Formula, Space group, Case, Theory, Remark, Result
PrCOB, "Cm, #8", -, r2SCAN, -, frequency of the strongest IR mode 1250 cm⁻¹; intensity of the strongest infrared line 3070 km/mol; infrared intensity sum 13521 km/mol; highest LO frequency of the IR-active modes 1357 cm⁻¹
K2NaAlH6, "Fm-3m, #225", -, r2SCAN, -, square root of the per-axis mean-square displacement (MSD) of K at 0 K 0.062 Å; square root of the per-axis mean-square displacement (MSD) of Na at 0 K 0.068 Å; square root of the per-axis mean-square displacement (MSD) of Al at 0 K 0.055 Å; square root of the per-axis mean-square displacement (MSD) of H at 0 K 0.149 Å
BiInTe, Pnma, -, r2SCAN and r2SCAN+rVV10, -, electronic contribution to the dielectric constant 14.5; lattice contribution to the static dielectric constant 3.83; refractive index n 3.80; optical birefringence 0.652; below-gap reflectance 0.341; electronic dipole polarizability 20.2 Å³ per formula unit
Ba2InAsS5, "Cmc21, #36", hole carriers, r2SCAN+SOC, -, S at carrier concentration 1e+18 cm⁻³ and T = 600 K 662 uV/K; S at carrier concentration 1e+19 cm⁻³ and T = 600 K 464 uV/K; S at carrier concentration 1e+20 cm⁻³ and T = 600 K 266 uV/K; S at carrier concentration 1e+21 cm⁻³ and T = 600 K 78 uV/K
BaGdFe2O5, Pmma, -, r2SCAN+U, -, rms displacement of Ba along the a axis at 298 K 0.085 Å; r.m.s. amplitude of vibration of barium parallel to the b axis at 298 K 0.084 Å; square root of the c-axis mean-square displacement (MSD) of Ba at 298 K 0.102 Å; rms displacement of Gd along the a axis at 298 K 0.074 Å; r.m.s. amplitude of vibration of gadolinium parallel to the b axis at 298 K 0.069 Å; square root of the c-axis mean-square displacement (MSD) of Gd at 298 K 0.076 Å
ordered CdSiAs1.5P0.5, "C2, #5", -, r2SCAN+SOC, -, intrinsic electron or hole concentration at 900 K 8e+15 per cm³
Ag2PdO2, "Immm, #71", hole carriers, r2SCAN+SOC, "The undoped crystal's own electrons and holes change the coefficient by 10 μV/K or more up to 10¹⁸ per cm³ at 300 K, up to 10²⁰ at 600 K and up to 10²⁰ at 900 K, and the second set's often at heavier doping and lower temperature too. Those values, of which some even have their sign reversed, hang on the gap, and on giving electrons and holes the same relaxation time. r2SCAN usually makes a gap too narrow. HSE06 gives these bands a gap of 1.10 eV", S at carrier concentration 1e+18 cm⁻³ and T = 600 K -35 uV/K; S at carrier concentration 1e+19 cm⁻³ and T = 600 K 102 uV/K; S at carrier concentration 1e+20 cm⁻³ and T = 600 K 279 uV/K; S at carrier concentration 1e+21 cm⁻³ and T = 600 K 132 uV/K
Mg2HgS3, "Fdd2, #43", -, r2SCAN, signs depend on the cell's orientation, SHG coefficient d31 12.3 pm/V; SHG coefficient d32 -12.3 pm/V; SHG coefficient d33 0.86 pm/V